Calculated properties

Formula & Space group & Case & Method & Result \\
\hline
tetragonal WSi2 & I4/mmm & - & Boltzmann transport at a constant relaxation time (r2SCAN's bands fitted to HSE06's, with spin-orbit coupling) & S (undoped, T = 600 K) 0.0 μV/K; conductivity effective mass at an electron concentration of 10²⁰ cm⁻³ and 600 K 0.34 m0; S (n-type, 10²⁰ cm⁻³, 600 K, constant τ) 0.0 μV/K; p-type conductivity mass at 600 K and a doping level of 10²⁰ cm⁻³ 0.29 m0; CRTA Seebeck coefficient α at a p-type carrier density of 10²⁰ cm⁻³ and 600 K 0.0 μV/K; n-type N$_v$*K* at 600 K and a carrier density of 10²⁰ cm⁻³ 1.0 \\
Bi$_2$Te$_3$ & Fddd & temperature: 600, bands: hse06 & Boltzmann transport at a constant relaxation time (r2SCAN's bands fitted to HSE06's, without spin-orbit coupling) & S (undoped, T = 600 K) -516 μV/K \\
ScRhSe3 & R3c & temperature: 600, bands: hse06 & Boltzmann transport at a constant relaxation time (r2SCAN's bands fitted to HSE06's, with spin-orbit coupling) & S (undoped, T = 600 K) -67 μV/K \\